{"formula": "PbSrTl2Br6", "sg": "R3", "xc": "r²SCAN+rVV10", "cell volume per atom [Å3/atom]": 37.6}
{"formula": "ordered Ga0.2Sc0.8N", "sg": "I4/m", "xc": "AK13", "hole effective mass (harmonic mean over directions) [m_e]": 0.449}
{"formula": "Rb4GaI5", "sg": "I4", "xc": "MACE-MPA-0 (machine-learned potential)", "cell volume per atom [Å3/atom]": 49.7}
{"formula": "InMoTaC", "sg": "P-3m1", "xc": "SCAN", "calculated E_gap [eV]": 0.00}